Formula; Space group; Functional; Remark; E_form [eV per atom]
MoTiSiGe; Pmm2; DFT-HSE06; -; -0.30
LaZnSi; Pmmm; r2SCAN+D3(BJ); doubtful: it includes the strain energy of another functional's geometry; -0.71
CoRuBaAs₂; I4̄m2; MACE-MPA-0 (machine-learned potential); -; -0.64
In₂NSb; R3m; DFT (LDA); doubtful: it includes the strain energy of another functional's geometry; 0.06
CdBaH₂O₂At₂; Cm; DFT-r2SCAN; -; -1.53
RhAsSe; P2₁3; PET-OMAD-S+D3(BJ) (machine-learned potential); -; -0.62
Sc₂Se₃; R3̄m; r2SCAN+D3(BJ); -; -1.93
MgLaCo2P2; P-3m1; PET-OMat-S (machine-learned potential); -; -0.78